Computed values

Calculations on the band of the skeletal bend at Mo bonded to Cl and four O (mixed with the skeletal bend at Hf bonded to seven O; one mode per cell) at the reacting site after the step O-H* + MoO2Cl2 → O-MoO2Cl* + HCl on hydroxylated (-111)-oriented monoclinic HfO2 surface with 2.3 × 10¹⁴ terminal and 2.3 × 10¹⁴ bridging OH per cm² (1.3 nm² surface cell) with rev-vdW-DF2 (remark: such values missed their lab check in r2SCAN+rVV10; the product may have lower forms; less sure, as it couples to atoms that were held) yield an ω_harm of 294 cm^-1.

With r²SCAN+rVV10, we obtain for the band of the Al-F stretch of F bonded to Al (the higher in wavenumber of 2 such; one mode per cell) on fluorinated α-Al2O3(1-102), with 8.2 terminal F and 8.2 bridging F per nm² (1.2 nm² surface cell) (remark: such values missed their lab check in r2SCAN+rVV10) an ω_harm of 948 cm^-1.

Calculations on the band of the rock of CH2 bonded to C and O (the highest in wavenumber of 3 such; one mode per cell) at the reacting site after the step O-HfCl3* + glycol → O-HfCl2(OCH2CH2OH)* + HCl (earlier: HfCl4 binds at O-H and loses Cl as HCl) on Q³ α-cristobalite SiO2(101) surface (4.9 SiOH nm⁻²) (1.6 nm² surface cell) with rev-vdW-DF2 (remark: such values missed their lab check in r2SCAN+rVV10; the product may have lower forms) yield an ω_harm of 1088 cm^-1.

With RPBE at r²SCAN's lattice, we obtain for O on C's site next to O on C's site in 4H-SiC [P63mc] (4H polytype, charge -1, C1 symmetry, local vibrational mode: the only one found about its light atoms, in a phonon gap) (remark: its lab check passed, but had no case like this) a harmonic vibrational wavenumber of 679 cm^-1.

Calculations on the band of the antisymmetric deformation of CH3 bonded to C (4 modes per cell) at the reacting site after the step Ru(dmbd)(CO)3 → Ru(dmbd)(CO)2* + CO* (dmbd = 2,3-dimethylbutadiene) on bare W(110) (1.1 nm² cell) with rev-vdW-DF2 (remark: such values missed their lab check in r2SCAN+rVV10; the product may have lower forms) yield an intensity-weighted harmonic frequency ΣI_iω_i/ΣI_i of 1435 cm^-1.

With r²SCAN+rVV10, we obtain for a gain peak (mostly the antisymmetric deformation of CH3 bonded to Si) in the infrared difference spectrum (after less before, reacting groups only, field normal to the surface, 20 cm-1 line width) of the step SiMe3(NMe2) → SiMe3* + NMe2* on bare GaAs(110) (1.4 nm² cell) (remark: the product may have lower forms) an ω_harm of 1433 cm^-1.

With rev-vdW-DF2, we obtain for the band of the antisymmetric C-H stretch of CH3 bonded to Si (the lower in wavenumber of 2 such; 5 modes per cell) at the reacting site after the step SiMe3(NMe2) → SiMe3* + NMe2* on hexagonal-phase La2O3(0001), bare (1.2 nm² surface cell) (remark: such values missed their lab check in r2SCAN+rVV10; the product may have lower forms) an intensity-weighted harmonic frequency ΣI_iω_i/ΣI_i of 2983 cm^-1.

With r²SCAN+rVV10, we obtain for the band of the antisymmetric deformation of CH3 bonded to C (8 modes per cell) at the reacting site after the step SiH3(NiPr2) → SiH3* + NiPr2* on uncovered (110) face of molybdenum (1.1 nm² surface cell) (remark: such values missed their lab check in r2SCAN+rVV10; the product may have lower forms) an intensity-weighted harmonic frequency ΣI_iω_i/ΣI_i of 1478 cm^-1 and a harmonic vibrational frequency upon H-to-D isotopic substitution of 1066 cm^-1.

With DFT-r2SCAN, we obtain for an Al_Y center in cubic Y2O3 [Ia-3] (charge +2, C2 symmetry, local vibrational mode: the highest of 2, mainly a stretch of O-Al) (remark: its lab check passed, but had no case like this; may lie within the host's longitudinal optical band) a harmonic vibrational wavenumber of 648 cm^-1 and a harmonic wavenumber after ¹⁶O → ¹⁸O isotopic substitution of one oxygen atom 1.82 Å from the defect's aluminum of 630 cm^-1.

With DFT-r2SCAN, we obtain for H_i-Se_S in 2H-MoS2 (2H polytype, at the measured lattice, charge -1, Cs symmetry, local vibrational mode: the 3rd highest of 3, a bend or wag of H across its bond to S) a harmonic vibrational wavenumber of 654 cm^-1 and a harmonic frequency with ³⁴S substituted for ³²S at a site 1.44 Å from the defect's H of 653 cm^-1.

With rev-vdW-DF2, we obtain for the band of the symmetric Hf-Cl stretch of Cl bonded to Hf (mixed with the motion of the slab's own bonds; one mode per cell) at the reacting site after the step O-H* + O-HfCl3* → (O)2HfCl2* + HCl (earlier: HfCl4 binds at O-H and loses Cl as HCl) on Si(100)-(2×1) with 0.5 ML OH and 0.5 ML H (one of each on every dimer, OH all on one side of the row) (1.2 nm² surface cell) (remark: the product may have lower forms; less sure, as it couples to atoms that were held) an ω_harm of 363 cm^-1.

Calculations on interstitial F next to interstitial H in CaF2 [Fm-3m] (charge 0, C3v symmetry, local vibrational mode: the 3rd highest of 4) with DFT-r2SCAN yield a harmonic vibrational wavenumber of 517 cm^-1 and an ω_harm (defect H → D) of 511 cm^-1.

With PBEsol at r²SCAN's lattice, we obtain for W_Hf-C_O in HfZrO4 [Pc] (polar orthorhombic phase, Hf and Zr in alternate (001) planes, charge -1, at a 3-fold site of O, C1 symmetry, local vibrational mode: the only one, mainly a stretch of W-C) (remark: its lab check passed, but had no case like this) a harmonic vibrational wavenumber of 1000 cm^-1.

With DFT-PBEsol, we obtain for the band of the symmetric N-H stretch of weakly hydrogen-bonded NH2 bonded to Hf and Si (one mode per cell) at the reacting site after the step N-H* + HfCl4 → N-HfCl3* + HCl on β-Si3N4(0001) surface terminated with 6.0 NH2 and 6.0 NH per nm² (1.5 nm² surface cell) (remark: such values missed their lab check in r2SCAN+rVV10; the product may have lower forms) an ω_harm of 3331 cm^-1.

With DFT-r2SCAN, we obtain for an O_P center in GaP (charge 0, C3v symmetry, local vibrational mode: the only one, 2-fold degenerate) (remark: may lie within the host's longitudinal optical band) a harmonic vibrational wavenumber of 409 cm^-1 and a harmonic wavenumber for a supercell of 64 lattice sites with single-k-point sampling of 406 cm^-1.

With RPBE at r²SCAN's lattice, we obtain for V_Si-P_Ge in zinc-blende SiGe (an ordered alloy, charge -1, C3v symmetry, local vibrational mode: the only one, 2-fold degenerate) (remark: the ground state's spin is unsure; another spin is lower in r2SCAN) a harmonic wavenumber for a supercell of 64 lattice sites with single-k-point sampling of 428 cm^-1.